Calculated properties

Formula & Space group & Theory & Atomic volume [Å³ per atom] \\
\hline
orthorhombic RbCu$_{2}$TaTe$_{4}$ & Ama2, #40 & r²SCAN+rVV10 & 30.9 \\